Q: What does r2SCAN give for interstitial N at the (114)[1-10] symmetric tilt grain boundary in C11b WSi2 (one solute atom per 0.82 nm²) (remark: not checked against measurements)?
A: The solute-induced change in the work of separation per solute atom in the Rice-Wang model, solute staying where cleavage leaves it (negative = embrittling) is -1.63 eV, the change in the Griffith work of interfacial separation due to the solute (solute left at the site where cleavage finds it) is -0.32 J m-2 and the free surface segregation energy of an interstitial solute relative to bulk WSi₂, solute left in place on cleaving (< 0 when bound) is -4.19 eV.

Q: What does r2SCAN give for P substituting for Ni at the (111) twin boundary in MnP-type NiSi (one solute atom per 1.14 nm²) (remark: not checked against measurements; the cut leaves faces that lie above the crystal's plain ones)?
A: The Rice-Wang ΔW_sep per solute, most favorable free-surface site on either side of the fracture (< 0 embrittling) is -2.55 eV, the segregation-induced change in ideal work of fracture per unit area, solute at its most stable site on either fracture surface is -0.36 J m-2 and the E_seg^FS (substitutional in bulk NiSi → lowest-energy site on either fracture surface, negative = bound) is -4.02 eV.

Task: estimate the PBEsol result for Ni_Si substitutional defect at the coincidence-site interface of tetragonal-phase MoSi₂(110) and Ti-terminated TiN(111) (solute coverage 1 atom per 0.71 nm², 4:9 coincidence cell, 0.1° rotation, TiN strained 0.9% and 0.6%) (remark: the same calculation in r2SCAN missed its lab check; an idealized interface, with no sites tried inside the TiN; the conductor would break within itself first).
Answer: ΔW_sep per solute atom (Rice-Wang), solute on the MoSi₂ fracture surface, negative for embrittlement -0.62 eV

Q: What does r2SCAN give for Cl at the Σ11 (113)[11̄0] symmetric tilt grain boundary in bcc W (areal solute density 1/1.00 nm⁻²) (remark: only its sign was checked against measurements)?
A: The Rice-Wang ΔW_sep per solute, most favorable free-surface site on either side of the fracture (< 0 embrittling) is -4.68 eV and the segregation-induced change in ideal work of fracture per unit area, solute at its most stable site on either fracture surface is -0.75 J m-2.

Q: What does r2SCAN give for molybdenum at the coincidence-lattice interface of rhodium (111) with the tantalum-terminated (0001) face of WC-type TaN (solute coverage 1 atom per 1.00 nm², 16:13 coincidence cell, 13.9° rotation, TaN strained 1.5% and 1.5%) (remark: this method missed its lab check; an idealized interface, with no sites tried inside the TaN; the host has moments that may be an artifact; the conductor would break within itself first)?
A: The ΔW_sep per solute atom (Rice-Wang), solute on the TaN fracture surface, negative for embrittlement is 1.57 eV and the ΔW_sep/A, solute on the TaN fracture surface is 0.25 J m-2.

Q: What does r2SCAN give for Bi at the Σ13 (510)[001] symmetric tilt grain boundary in bcc Mo (one solute atom per 0.76 nm²) (remark: only its sign was checked against measurements)?
A: The Rice-Wang ΔW_sep per solute, most favorable free-surface site on either side of the fracture (< 0 embrittling) is -2.83 eV and the segregation-induced change in ideal work of fracture per unit area, solute at its most stable site on either fracture surface is -0.60 J m-2.

Task: estimate the r2SCAN result for Al at the coincidence interface of Rh(111) with Ti(0001) (one solute atom per 1.00 nm², matched at 16:13 surface cells, rotated by 13.9°, Ti strained by 1.6% and 1.6%) (remark: this method missed its lab check; an idealized interface, with no sites tried inside the Ti; the conductor would break within itself first).
Answer: Rice-Wang change in cleavage work per impurity atom (negative when embrittling), impurity left on the Rh side of the cleaved interface -0.33 eV and change in work of separation per unit area (solute on the Rh fracture surface) -0.05 J m-2

Task: estimate the RPBE+D4 result for W replacing Co at the coincidence interface between the Si-terminated (111) face of CoSi₂ and a graphene bilayer (one solute atom in 1.10 nm², cells matched 3:7 at the surfaces, in-plane twist 10.9°, graphene strains 0.1% and 0.1%) (remark: the same calculation in r2SCAN missed its lab check; an idealized interface, with no sites tried inside the graphene).
Answer: ΔW_sep per solute atom (Rice-Wang), solute on the CoSi₂ fracture surface, negative for embrittlement 0.15 eV

Q: What does r2SCAN give for Co-for-Ir substitution at the coincidence-site-lattice interface of IrAl(110) with O-terminated α-quartz SiO₂(0001) (solute coverage 1 atom per 1.27 nm², 10:6 coincidence cell, 0° rotation, SiO₂ strained 1.4% and -0.6%) (remark: this method missed its lab check; an idealized interface, with no sites tried inside the SiO2; the partner has distorted; the host has moments that may be an artifact; the conductor would break within itself first; the fracture surfaces are metastable; the bare oxygen-rich face may have a lower form)?
A: The ΔW_sep per solute atom (Rice-Wang), solute on the IrAl fracture surface, negative for embrittlement is 0.28 eV and the ΔW_sep/A, solute on the IrAl fracture surface is 0.04 J m-2.

Q: What does RPBE give for Zn at the coherent interface of Ir(111) with Ru(0001) (one solute atom per 0.77 nm², matched at 1:1 surface cells, rotated by 0°, Ru strained by 0.5% and 0.5%) (remark: the same calculation in r2SCAN missed its lab check; an idealized interface, with no sites tried inside the Ru; the conductor would break within itself first)?
A: The Rice-Wang change in cleavage work per impurity atom (negative when embrittling), impurity left on the Ir side of the cleaved interface is -0.64 eV.

Task: estimate the PBEsol result for La at the Σ5 symmetric tilt grain boundary on the (310) plane with [001] tilt axis in fcc Cu (areal solute density 1/0.81 nm⁻²) (remark: only its sign in r2SCAN was checked against measurements).
Answer: solute-induced change in the work of separation per solute atom in the Rice-Wang model, solute staying where cleavage leaves it (negative = embrittling) -0.73 eV

Q: What does RPBE+D4 give for Ni replacing Si at the bilayer graphene/C54 TiSi₂(001) coincidence interface (coverage one atom per 0.59 nm², 1:4 matching of surface cells, rotation 0.1°, graphene strain -2.8% and -3.4%, lattice setting a ≤ b ≤ c) (remark: the same calculation in r2SCAN missed its lab check; an idealized interface, with no sites tried inside the graphene; the fracture surfaces are metastable)?
A: The ΔW_sep per solute atom (Rice-Wang), solute on the TiSi₂ fracture surface, negative for embrittlement is 0.23 eV.

Q: What does RPBE give for Cl replacing Si at the coincidence-lattice interface between Si-terminated CoSi₂(111) and Ta-terminated TaN(0001) in the WC structure (solute coverage 1 atom per 0.86 nm², 7:12 coincidence cell, 10.9° rotation, TaN strained -2.2% and -2.2%) (remark: the same calculation in r2SCAN missed its lab check; an idealized interface, with no sites tried inside the TaN; the conductor would break within itself first)?
A: The ΔW_sep per solute atom (Rice-Wang), solute on the CoSi₂ fracture surface, negative for embrittlement is -2.41 eV.

Q: What does r2SCAN give for interstitial F at the coincidence interface of Al3Sc(111) with Si-terminated 3C-SiC(111) (solute coverage 1 atom per 1.16 nm², 4:13 coincidence cell, 13.9° rotation, SiC strained 4.1% and 4.1%) (remark: this method missed its lab check; an idealized interface, with no sites tried inside the SiC; the conductor would break within itself first; includes a transfer of charge that parted faces wouldn't have)?
A: The ΔW_sep per solute atom (Rice-Wang), solute on the SiC fracture surface, negative for embrittlement is -2.53 eV and the ΔW_sep/A, solute on the SiC fracture surface is -0.35 J m-2.

Task: estimate the PBEsol result for Nb impurity at the coincidence interface of (110)-oriented Mo and (0001)-oriented Ti (areal solute density 1/1.05 nm⁻², commensurate 15:14 surface cells, θ = 0.4°, ε(Ti) = 1.4%, -0.6%) (remark: the same calculation in r2SCAN missed its lab check; an idealized interface, with no sites tried inside the Ti; the partner has distorted; may depend strongly on the coverage).
Answer: Rice-Wang change in cleavage work per impurity atom (negative when embrittling), impurity left on the Mo side of the cleaved interface 0.17 eV

Q: What does r2SCAN give for interstitial fluorine at the commensurate interface between C54-phase TiSi₂(001) and nitrogen-terminated TiN(111) (a single solute atom per 1.38 nm², 7:19 in-plane cell ratio, misoriented by 4.2°, TiN strained -3.1%/-3.6%, shortest axis taken as a and longest as c) (remark: this method missed its lab check; an idealized interface, with no sites tried inside the TiN; on the faces it's nearly two separate defects; the fracture surfaces are metastable; may depend strongly on the coverage; the host has moments that may be an artifact; the conductor would break within itself first)?
A: The ΔW_sep per solute atom (Rice-Wang), solute on the TiSi₂ fracture surface, negative for embrittlement is -2.79 eV and the ΔW_sep/A, solute on the TiSi₂ fracture surface is -0.32 J m-2.